At the ωB97M-V//r2SCAN+rVV10 level, the reaction Ge2H6(g) + Cl* → GeH3* + GeH3Cl(g) (exchange with a surface group; the two bonds swap partners) at a surface Sn atom next to Ge on Cl-covered Ge(001)-2×1 (2.56 nm² cell) (remark: not checked against measurements; other bonds change too) shows an energy barrier measured from the adsorbed state of 1.88 eV, a transition-state energy relative to the separated reactants of 1.42 eV, an energy barrier of the reverse surface reaction, from adsorbed products of 2.16 eV and an energetic span of the reaction path, desorption included (largest rise from any state to a later one) of 1.88 eV.

According to RPBE//r2SCAN+rVV10, the reaction PH3(g) + Cl* → PH2* + HCl(g) (exchange with a surface group; the two bonds swap partners) at a surface Ge atom on Cl-covered Ge(001)-2×1 (2.56 nm² cell) (remark: not checked against measurements) has an energy barrier measured from the adsorbed state of 0.80 eV, a transition-state energy relative to the separated reactants of 1.24 eV, an energy barrier of the reverse surface reaction, from adsorbed products of 0.33 eV and an energetic span of the reaction path, desorption included (largest rise from any state to a later one) of 1.24 eV.

At the HSE06-D3(BJ)//r2SCAN+rVV10 level, the etch step Cl(g) → Cl (on its neighbour Si), with the surface's C-Si (the named bond) parted (the first reaction of Cl• near the C-Si dimer bond of (*Si)2(*SiCl)CCl; C in place of the reacting Si atom) on mono-Cl-terminated Si(100)-(2×1) (one Cl bonded to each dimer atom) (1.18 nm² slab cell) (remark: this method missed its lab check on barriers; another bond may react more easily; semilocal DFT tends to lower or remove radicals' barriers; the etchant has already bound at the start; the saddle may be that of another motion) shows an E_a from an intermediate of 0.73 eV.

At the r2SCAN+rVV10 level, the reaction (O)2Al(OiPr)* + H2O → (O)2Al(OH)* + iPrOH (co-reactant's ligand exchange; following O-H* + AlMe2(OiPr) → O-AlMe(OiPr)* + CH4 and then O-H* + O-AlMe(OiPr)* → (O)2Al(OiPr)* + CH4; the grafted Al is bonded to two O, one OH and one Si of the surface) on a-SiO₂ surface with an areal OH density of 4.1 × 10¹⁴ cm⁻² (A_cell = 1.45 nm²) (remark: this method missed its lab check on barriers; one patch of a glass that a learned potential made) shows a reaction barrier with respect to the adsorbed initial state of 0.37 eV, a transition-state energy relative to the separated reactants of -0.91 eV, a reverse energy barrier from the product state before desorption of 0.65 eV and an overall barrier for reaction and desorption, taken as the largest uphill energy difference from any earlier to any later state of 1.87 eV.

According to rev-vdW-DF2//r2SCAN+rVV10, the reaction O-GaMe2* + H2O → O-GaMe(OH)* + CH4 (co-reactant's ligand exchange; following O-H* + GaMe3 → O-GaMe2* + CH4; the grafted Ga is bonded to one O and one OH of the surface) on hydroxylated α-phase Al₂O₃(0001) at 15.3 bridging OH per nm² (A_cell = 1.37 nm²) (remark: r2SCAN+rVV10 missed its lab check on barriers) has a reaction barrier with respect to the adsorbed initial state of 1.10 eV, a transition-state energy relative to the separated reactants of 0.42 eV and a reverse energy barrier from the product state before desorption of 1.43 eV.

According to RPBE//r2SCAN+rVV10, the ligand transfer F* + SiHCl(CH3)2 → H* + SiFCl(CH3)2, which hands H to a top La atom (originally bonded to 9 F) on (0001) surface of LaF₃ (1.33 nm² slab cell) (remark: r2SCAN+rVV10 missed its lab check on barriers; a higher saddle may lie on the way; a lower path may exist; the barrier may be largely the molecule's release from another site; the saddle covers only a later part of the step) has an energy barrier from the adsorbed state of 1.12 eV, a transition-state energy relative to the separated reactants of 1.50 eV and an effective barrier including desorption, defined as the largest rise from any state to a later state of 1.50 eV.

According to RPBE//r2SCAN+rVV10, the reaction Mg(C5H5)2(g) + H* → MgC5H5* + C5H6(g) (exchange with a surface group; the molecule's C atom bonds to the surface group's H atom, and the rest of the molecule stays on the surface) at a surface N atom on AlN(000-1) with adsorbed H (H adatoms at 0.75 per surface atom, 1.00 nm² cell) (remark: not checked against measurements; crowded by its periodic images) has an activation barrier, largest rise from a minimum to a saddle of 1.44 eV, a transition-state energy relative to the separated reactants of 1.63 eV, an energy barrier of the reverse surface reaction, from adsorbed products of 1.11 eV and an energetic span of the reaction path, desorption included (largest rise from any state to a later one) of 1.63 eV.

According to RPBE//r2SCAN+rVV10, the reaction O-H* + SiH2(NEt2)2 → O-SiH2(NEt2)* + HNEt2 (first ligand exchange) on hydroxylated ZnO(10-10) (wurtzite) with 3.0 terminal OH, 3.0 bridging OH and 3.0 H₂O per square nanometre (in-plane supercell area 1.34 nm²) (remark: r2SCAN+rVV10 missed its lab check on barriers; a higher saddle may lie on the way; a lower path may exist; crowded by its periodic images) has an activation barrier, largest rise from a minimum to a saddle of 0.55 eV and a transition-state energy relative to the separated reactants of 1.18 eV.

At the HSE06-D3(BJ)//r2SCAN+rVV10 level, the etch step *ZrCl + *O + HCl(g) → *ZrCl-Cl + *O-H, where Cl is shared with Zr (HCl splitting its H-Cl bond; once the site has reacted with 1 HCl) on pristine monoclinic ZrO₂(-111) (1.33 nm² slab cell) (remark: not checked against measurements; a barrierless path may exist; a higher saddle may lie on the way; no saddle was found) shows a ΔE‡ relative to the initial state of 0.37 eV.

At the r2SCAN+rVV10 level, the reaction Nb-O + H2 → Nb-H + H-O of one molecule with one Nb-O bond in Nb₂O₅ in non-crystalline form (for the bond with the lowest-energy transition state found) (remark: barely checked against measurements; a learned potential made the glass; probably about 0.2 eV too low, to judge by coupled cluster on molecules; the search is unsure in glasses with a metal; reducing the cations instead may be far more favourable; the attacked bond doesn't fully break) shows an E_act with respect to the molecule's most favorable state next to the bond of 0.67 eV.

At the r2SCAN+rVV10 level, the ligand transfer F* + Zn(CH3)2 → CH3* + ZnF(CH3), which hands CH3 to a top Sc atom (originally bonded to 5 F) on fivefold-coordinated site on ScF₃(100) (1.62 nm² slab cell) (remark: this method missed its lab check on barriers; no saddle was found; the product has a lower form) shows an energy barrier from the adsorbed state of 3.43 eV and an effective barrier including desorption, defined as the largest rise from any state to a later state of 3.43 eV.

According to rev-vdW-DF2//r2SCAN+rVV10, the reaction OMe* → H2C=O* + H* (ligand's decomposition on a metal; following MeOH → OMe* + H) on bare Co(0001) (0.84 nm² cell) has an activation barrier of 0.93 eV and a backward reaction barrier of 0.38 eV.

At the r2SCAN+rVV10 level, the reaction O-H* + SiH3(NiPr2) → O-SiH3* + HNiPr2 (first ligand exchange) on Si0.5Ge0.5(100), with OH on each dimer's Si and H on its Ge, on alternate sides of the row (1.22 nm² cell) (remark: this method missed its lab check on barriers; one random arrangement of the alloy) shows an energy barrier measured from the adsorbed state of 0.40 eV, a transition-state energy relative to the separated reactants of -0.33 eV, an energy barrier of the reverse surface reaction, from adsorbed products of 0.86 eV and an energetic span of the reaction path, desorption included (largest rise from any state to a later one) of 0.40 eV.

According to r2SCAN+rVV10, the reaction PH3(g) → PH2* + H* (dissociative adsorption; PH2 goes to the Ga atom and H to the N atom) at two bonded surface atoms (bare Ga and bare N) on clean GaAs(110) surface (in-plane supercell area 1.35 nm²) (remark: this method missed its lab check on barriers) has an energy barrier measured from the adsorbed state of 0.98 eV, a transition-state energy relative to the separated reactants of 0.14 eV and a backward reaction barrier of 1.77 eV.

At the rev-vdW-DF2//r2SCAN+rVV10 level, the reaction O-H* + Cu(acac)2 → O-Cu(acac)* + Hacac (first ligand exchange) on hydroxylated monoclinic HfO2(-111), with 2.3 terminal OH and 2.3 bridging OH per nm² (1.31 nm² cell) (remark: r2SCAN+rVV10 missed its lab check on barriers; a higher saddle may lie on the way; a lower path may exist; crowded by its periodic images) shows an energy barrier measured from the adsorbed state of 1.19 eV, a transition-state energy relative to the separated reactants of -0.67 eV and an energy barrier of the reverse surface reaction, from adsorbed products of 0.20 eV.

At the r2SCAN+rVV10 level, the reaction C2H2(g) → C2H2* (addition to dangling bonds; one C atom bonds to the bare site) at a bare C atom on otherwise H-covered diamond(110) (a neighbouring C bears H, 1.07 nm² cell) (remark: this method missed its lab check on barriers) shows a reaction barrier with respect to the adsorbed initial state of 0.49 eV, a transition-state energy relative to the separated reactants of 0.24 eV, a ΔE‡_rev of 0.72 eV and an effective barrier (largest climb from any state to a later one along the reaction path) of 0.49 eV.